First-principles data

Crystal	Space group	Method	Remark	Bulk modulus [GPa]
Sn$_{2}$PbP$_{2}$Se$_{6}$	P$\bar{3}$, trigonal	r²SCAN	-	37
Mg3AgIn12	P4/mmm	GGA-PBEsol	-	48
Ti5Al	Cmmm	r²SCAN	-	116
Hf$_{2}$Ni$_{2}$AlAs	I$\bar{4}$2d, tetragonal	r²SCAN	-	146
RaZnPF	P4/nmm	GGA-PBEsol	-	59
Cs4Mg2Cd2Sb3As	Fmm2	GGA-PBEsol	-	19
Ca3Mg3In2Ga	P-62m	PET-OMat-S (machine-learned potential)	-	36
Sc$_{5}$ZrSb$_{6}$	C2/m, monoclinic	GGA-PBEsol	-	77
Y$_{2}$CrMoCSi$_{2}$	Cm, monoclinic	GGA-PBEsol	-	146
Cd$_{3}$ZnS$_{3}$Se	Cm, monoclinic	GGA-PBEsol	-	61
Ti$_{5}$MoN$_{6}$	I4/mmm, tetragonal	MACE-MPA-0 (machine-learned potential)	-	218
La$_{3}$Au$_{3}$AsP$_{2}$H$_{3}$	R3, rhombohedral	GGA-PBEsol	-	93
V$_{4}$AgS$_{8}$	I$\bar{4}$m2, tetragonal	GGA-PBEsol	-	86
Ru$_{3}$PtZn	C2/c, monoclinic	PET-OMAD-S (machine-learned potential)	-	267
BaAuAgGe$_{2}$	I$\bar{4}$m2, tetragonal	PET-MAD-S 1.6 (machine-learned potential)	-	67
TiV$_{6}$Mo$_{5}$	Cmmm, orthorhombic	GGA-PBEsol	-	223
Ga3Al5PAs7	Pm	GGA-PBEsol	-	73
SrZnIn2Sn	I4mm	GGA-PBEsol	-	47
Pd$_{4}$Ag$_{3}$	Immm, orthorhombic	r²SCAN	-	146
W$_{4}$Mn$_{3}$Cr$_{5}$Ge$_{2}$Si$_{2}$	Fmm2, orthorhombic	MACE-MPA-0 (machine-learned potential)	-	168
ScRuNiSi$_{2}$	I$\bar{4}$m2, tetragonal	GGA-PBEsol	-	171
Te$_{2}$As$_{2}$S	R$\bar{3}$m, rhombohedral	DFT-LDA	-	42
Ti$_{3}$Mo$_{2}$Ni	P4/mmm, tetragonal	GGA-PBEsol	-	180
Sc$_{2}$CF$_{2}$ MXene	-	GGA-PBEsol	-	52
wolframite-type scandium tantalate	-	GGA-PBEsol	-	184
La2PtGa	P21/m	GGA-PBEsol	-	66
YLuSc$_{2}$In$_{2}$O	Cmcm, orthorhombic	SevenNet-0 (machine-learned potential)	-	73
Ta$_{2}$Te$_{3}$	P2$_{1}$/m, monoclinic	PET-OMat-S (machine-learned potential)	doubtful: it relaxed to a cell whose proportions differ from the given one's by over 8%	17
BaTa$_{2}$O$_{6}$ (barium metatantalate)	P$\bar{3}$1m, trigonal	HSE	-	97
Na$_{2}$TiTeO$_{6}$	R$\bar{3}$, rhombohedral	GGA-PBEsol	-	151
VCo8	I4/mmm	MEAM (force field)	-	194
SrAl2O4	C2	SevenNet-0+D3(BJ) (machine-learned potential)	-	77